a two-atom system of uncharged He and Cl in free space (lowest state found, referenced to the free atoms) was studied in scalar-relativistic Hartree-Fock (remark: not checked against measurements), where its interaction potential at an internuclear distance of 0.25 Å equals 581.4 eV, its interaction potential at an internuclear distance of 0.3 Å equals 414.0 eV, its interaction potential at an internuclear distance of 0.35 Å equals 301.0 eV, its interaction potential at an internuclear distance of 0.4 Å equals 220.7 eV, its interaction potential at an internuclear distance of 0.45 Å equals 162.8 eV and its interaction potential at an internuclear distance of 0.5 Å equals 121.0 eV.

Within scalar-relativistic LDA, an isolated pair of neutral H and F atoms (lowest electronic state found, relative to the separate atoms) (remark: not checked against measurements) is found to have an interaction potential at an internuclear distance of 0.05 Å of 1930.8 eV, an interaction potential at an internuclear distance of 0.07 Å of 1246.1 eV, an interaction potential at an internuclear distance of 0.1 Å of 759.1 eV, an interaction potential at an internuclear distance of 0.125 Å of 543.7 eV, an interaction potential at an internuclear distance of 0.15 Å of 405.6 eV and an interaction potential at an internuclear distance of 0.2 Å of 241.0 eV.

Within scalar-relativistic r2SCAN, an isolated pair of neutral Mn and Tc atoms (lowest electronic state found, relative to the separate atoms) (remark: not checked against measurements; r2SCAN's free Tc atom has a configuration that isn't the lowest in CCSD(T)) is found to have an interaction potential at an internuclear distance of 1.5 Å of 3.483 eV, an interaction potential at an internuclear distance of 1.6 Å of 1.113 eV, an interaction potential at an internuclear distance of 1.8 Å of -0.271 eV and an interaction potential at an internuclear distance of 2 Å of -1.125 eV.

a two-atom system of uncharged Rh and Ba in free space (lowest state found, referenced to the free atoms) was studied in scalar-relativistic MP2 (remark: not checked against measurements; less sure, as one determinant describes the pair poorly), where its interaction potential at an internuclear distance of 0.7 Å equals 1113.2 eV, its interaction potential at an internuclear distance of 2 Å equals -3.485 eV and its interaction potential at an internuclear distance of 2.2 Å equals -4.251 eV.

Within scalar-relativistic ωB97M-V, a two-atom system of uncharged Ge and La in free space (lowest state found, referenced to the free atoms) (remark: not checked against measurements) is found to have an interaction potential at an internuclear distance of 2.2 Å of -1.523 eV and an interaction potential at an internuclear distance of 2.4 Å of -2.225 eV.

Within scalar-relativistic PBE0, an isolated pair of neutral Ba and Lu atoms (lowest electronic state found, relative to the separate atoms) (remark: not checked against measurements) is found to have an interaction potential at an internuclear distance of 1.5 Å of 42.14 eV, an interaction potential at an internuclear distance of 1.6 Å of 29.21 eV, an interaction potential at an internuclear distance of 1.8 Å of 14.03 eV, an interaction potential at an internuclear distance of 2 Å of 6.715 eV, an interaction potential at an internuclear distance of 2.2 Å of 3.006 eV and an interaction potential at an internuclear distance of 2.4 Å of 1.114 eV.

a two-atom system of uncharged N and Ca in free space (lowest state found, referenced to the free atoms) was studied in scalar-relativistic LDA (remark: not checked against measurements), where its interaction potential at an internuclear distance of 0.1 Å equals 10330.6 eV, its interaction potential at an internuclear distance of 0.125 Å equals 7253.9 eV, its interaction potential at an internuclear distance of 0.15 Å equals 5352.9 eV, its interaction potential at an internuclear distance of 0.2 Å equals 3165.5 eV, its interaction potential at an internuclear distance of 0.25 Å equals 1993.0 eV and its interaction potential at an internuclear distance of 0.3 Å equals 1319.1 eV.

Within scalar-relativistic CCSD(T), a two-atom system of uncharged Nb and Ag in free space (lowest state found, referenced to the free atoms) (remark: not checked against measurements) is found to have an interaction potential at an internuclear distance of 1 Å of 203.2 eV, an interaction potential at an internuclear distance of 1.1 Å of 127.8 eV, an interaction potential at an internuclear distance of 1.2 Å of 81.87 eV, an interaction potential at an internuclear distance of 1.3 Å of 52.95 eV, an interaction potential at an internuclear distance of 1.4 Å of 34.37 eV and an interaction potential at an internuclear distance of 1.5 Å of 22.24 eV.

Within scalar-relativistic r2SCAN, the Cd + Cd system (two neutral atoms in free space) (lowest state found, referenced to the free atoms) (remark: not checked against measurements) is found to have an interaction potential at an internuclear distance of 0.8 Å of 643.5 eV, an interaction potential at an internuclear distance of 0.9 Å of 406.5 eV, an interaction potential at an internuclear distance of 1 Å of 263.6 eV, an interaction potential at an internuclear distance of 1.1 Å of 173.7 eV, an interaction potential at an internuclear distance of 1.2 Å of 115.4 eV and an interaction potential at an internuclear distance of 1.3 Å of 76.39 eV.

an isolated pair of neutral H and Pb atoms (lowest electronic state found, relative to the separate atoms) was studied in scalar-relativistic ωB97M-V (remark: not checked against measurements), where its interaction potential at an internuclear distance of 0.3 Å equals 557.7 eV, its interaction potential at an internuclear distance of 0.35 Å equals 387.1 eV and its interaction potential at an internuclear distance of 0.4 Å equals 275.3 eV.

an isolated pair of neutral O and Ge atoms (lowest electronic state found, relative to the separate atoms) was studied in scalar-relativistic r2SCAN (remark: not checked against measurements), where its interaction potential at an internuclear distance of 0.45 Å equals 700.3 eV, its interaction potential at an internuclear distance of 0.5 Å equals 508.8 eV, its interaction potential at an internuclear distance of 0.6 Å equals 284.8 eV, its interaction potential at an internuclear distance of 0.7 Å equals 169.3 eV, its interaction potential at an internuclear distance of 0.8 Å equals 102.6 eV and its interaction potential at an internuclear distance of 0.9 Å equals 58.67 eV.

Within scalar-relativistic Hartree-Fock, an isolated pair of neutral Zr and Hg atoms (lowest electronic state found, relative to the separate atoms) (remark: not checked against measurements) is found to have an interaction potential at an internuclear distance of 0.8 Å of 711.6 eV, an interaction potential at an internuclear distance of 0.9 Å of 433.7 eV, an interaction potential at an internuclear distance of 1 Å of 271.1 eV, an interaction potential at an internuclear distance of 1.1 Å of 174.0 eV, an interaction potential at an internuclear distance of 1.2 Å of 114.3 eV and an interaction potential at an internuclear distance of 1.3 Å of 76.59 eV.

Within scalar-relativistic ωB97M-V, an isolated pair of neutral Ca and Rb atoms (lowest electronic state found, relative to the separate atoms) (remark: not checked against measurements) is found to have an interaction potential at an internuclear distance of 0.25 Å of 8042.7 eV, an interaction potential at an internuclear distance of 0.3 Å of 5269.2 eV, an interaction potential at an internuclear distance of 0.35 Å of 3665.6 eV, an interaction potential at an internuclear distance of 0.4 Å of 2597.9 eV, an interaction potential at an internuclear distance of 0.45 Å of 1835.6 eV and an interaction potential at an internuclear distance of 0.5 Å of 1336.5 eV.

a two-atom system of uncharged Sc and Pb in free space (lowest state found, referenced to the free atoms) was studied in scalar-relativistic ωB97M-V (remark: not checked against measurements; lacks spin-orbit coupling, which matters here), where its interaction potential at an internuclear distance of 1 Å equals 192.5 eV, its interaction potential at an internuclear distance of 1.1 Å equals 129.5 eV, its interaction potential at an internuclear distance of 1.2 Å equals 88.29 eV, its interaction potential at an internuclear distance of 1.3 Å equals 60.39 eV, its interaction potential at an internuclear distance of 1.4 Å equals 41.38 eV and its interaction potential at an internuclear distance of 1.5 Å equals 28.21 eV.

a two-atom system of uncharged Fe and Re in free space (lowest state found, referenced to the free atoms) was studied in scalar-relativistic r2SCAN (remark: not checked against measurements), where its interaction potential at an internuclear distance of 0.3 Å equals 10658.4 eV, its interaction potential at an internuclear distance of 0.35 Å equals 7057.1 eV, its interaction potential at an internuclear distance of 0.4 Å equals 4768.6 eV, its interaction potential at an internuclear distance of 0.45 Å equals 3320.3 eV, its interaction potential at an internuclear distance of 0.5 Å equals 2377.6 eV and its interaction potential at an internuclear distance of 0.6 Å equals 1279.5 eV.

Within scalar-relativistic Hartree-Fock, an isolated pair of neutral Se and In atoms (lowest electronic state found, relative to the separate atoms) (remark: not checked against measurements) is found to have an interaction potential at an internuclear distance of 0.3 Å of 10045.8 eV, an interaction potential at an internuclear distance of 0.35 Å of 6790.5 eV, an interaction potential at an internuclear distance of 0.45 Å of 3394.9 eV, an interaction potential at an internuclear distance of 0.5 Å of 2433.4 eV, an interaction potential at an internuclear distance of 0.6 Å of 1361.0 eV and an interaction potential at an internuclear distance of 0.7 Å of 820.0 eV.